[Fe(C2H4O7P2)(H2O)4]²⁻ in aqueous solution, octahedral, quintet, ligand bound by 2 phosphoryl O, protonated at alcohol O; ligand, in any protonation state: 1-hydroxyethane-1,1-diphosphonate by B3LYP-D4/C-PCM with no outer waters → shortest bond length from Fe to the ligand's phosphoryl O 2.012 Å, longest bond length from Fe to the ligand's phosphoryl O 2.122 Å, shortest Fe–O(aqua) bond length 2.202 angstrom, longest Fe–OH2 bond length 2.257 angstrom